C20H14Te2 [C2/c] | r2SCAN+rVV10 | calculated minimum vertical band gap in the presence of SOC 2.55 eV
Te7O6F30 [No. 2] | r2SCAN+rVV10 | calculated minimum vertical band gap in the presence of SOC 3.56 eV
RbPbCuCl4 [No. 11] | r2SCAN+rVV10 | calculated minimum vertical band gap in the presence of SOC 2.21 eV
C7H14INaO6 [No. 20] | r2SCAN+rVV10 | calculated minimum vertical band gap in the presence of SOC 5.26 eV